HSE predicts that a neutral Cu-site vacancy in AuCuF5 (C2/c) (28-site supercell, all Δμ = 0 relative to the elemental phases) (remark: doubtful: it includes the strain energy of another functional's geometry) has a defect formation energy of 6.8 eV. r²SCAN+SOC predicts that a neutral Hf-site vacancy (site 2 of 2) in Zr5Hf4Mg (P4/mmm) (40-site supercell, all Δμ = 0 relative to the elemental phases) (remark: doubtful: it includes the strain energy of another functional's geometry) has a defect formation energy of 2.3 eV. vdW-DF3-opt1 gives a neutral Ge antisite on the Nb site (next to 9 Ge and 1 Si) in Nb2Ti2Ge7Si (C2) (24-site supercell, all Δμ = 0 relative to the elemental phases) (remark: doubtful: it includes the strain energy of another functional's geometry) a defect formation energy of 3.4 eV. HSE predicts that a neutral In-on-Al antisite (next to 11 Al and 1 In) in InAl8 (I4/mmm) (27-atom cell, Al-rich) (remark: doubtful: it includes the strain energy of another functional's geometry) has a defect formation energy of 0.1 eV. GGA-PBEsol predicts that a neutral Se-site vacancy (site 2 of 2) in Mn4LaSe8 (R-3m) (26-site supercell, all Δμ = 0 relative to the elemental phases) (remark: doubtful: the cells may differ in a second way, such as a distortion that only some of them made, so their differences needn't come from the stated change) has a defect formation energy of 1.5 eV. r²SCAN gives a neutral Se self-interstitial in AgLaSeTe (R-3m) (32-site supercell, all Δμ = 0 relative to the elemental phases) a defect formation energy of 0.5 eV. HSE gives a neutral Y-site vacancy (site 1 of 2) in Sn5InY8 (I-4) (28-site supercell, all Δμ = 0 relative to the elemental phases) (remark: doubtful: it includes the strain energy of another functional's geometry) a defect formation energy of 3.0 eV. GGA-PBEsol gives a neutral Pd self-interstitial in Pd9ZrLa2 (P4/mmm) (24-site supercell, all Δμ = 0 relative to the elemental phases) a defect formation energy of 2.3 eV.